Computed values

The recoil ejection of SiF(OH) from the surface of SiO2(0001) (α-quartz) with 9.7 geminal silanols/nm², post-modified with 0.7 HF/nm² (COM kick to SiF(OH) along the outward normal, 2 Si-O bonds to slab, group's Si at depth 3.17 Å from topmost atom, A_cell = 1.44 nm², T = 0 K) was studied in r²SCAN, where its mean Si-O bond length between it and the substrate before the kick equals 1.60 Å, its intragroup Si-O bond length before the kick equals 1.62 Å, its intragroup Si-F bond length before the kick equals 1.59 Å, its intragroup O-H bond length before the kick equals 0.98 Å, its sum of Bader charges over the group's atoms prior to recoil equals 1.62 e and its Bader charge on the kicked Si atom before the kick equals 3.24 e.